First-principles data

According to r2SCAN+rVV10, AgBi3Te5 (C2/m, monoclinic) has a bulk modulus B of 37 GPa.

According to r2SCAN+U, K2NaMnF6 (I4/mmm, tetragonal) has a magnetic moment per atom of 0.40 μ_B/atom.

At the r2SCAN+rVV10 level, RbOsOCl4 (C2/m, monoclinic) shows an atomisation energy per atom including spin-orbit effects of 3.72 eV/atom.

According to r2SCAN meta-GGA, ternary skutterudite Rh2Ge3Se3 (R-3) has a m_e* (∥ ab) of 1.2 mₑ and an effective electron mass in the c direction of 1.2 mₑ.